Crystal	Case	Theory	Remark	E_vac(with adsorbate) − E_vac(without adsorbate) [eV]
clean amorphous InGaZnO4	intact adsorbed SiMe2(NMe2)2, θ = 0.86 nm⁻²	r2SCAN on r2SCAN+rVV10 geometries	one small patch, and a learned potential made the glass	-1.93
(101)-oriented α-cristobalite SiO2 with 4.9 × 10¹⁴ surface Si-CH3 groups/cm²	reacted XeF2 (split into CH3FXe (with CH3 from the slab, with no bond to the surface) and F (on Si)), θ = 0.61 nm⁻²	r2SCAN on r2SCAN+rVV10 geometries	other products may be lower	0.29
clean monoclinic HfO2(-111) surface	reacted trisilylamine (split into SiH3 (on O) and H6NSi2 (on Hf)), θ = 0.76 nm⁻²	r2SCAN on r2SCAN+rVV10 geometries	other products may be lower	-0.11
Si(100)-(2×1) with two Cl atoms per dimer, one at each end	reacted AlMe2(OiPr) (split into C4H10AlClO (with Cl from the slab, with no bond to the surface) and CH3 (on Si)), θ = 0.85 nm⁻²	r2SCAN on r2SCAN+rVV10 geometries	other products may be lower	-0.12